First-principles data

## (111)-oriented TiRhIrZn surface [F4̄3m], top layer Ti, then Ir and, on the other side, top layer Rh, then Zn
r²SCAN results
average surface formation energy: 2.65 J/m²
mean tensile surface stress averaged over in-plane directions: 1.0 N/m